According to optB88-vdW, Zn₃Hg₂Cd₃S₈ in #156 ((0001) plane strained biaxially by -2%) has a calculated direct band gap of 0.492 eV.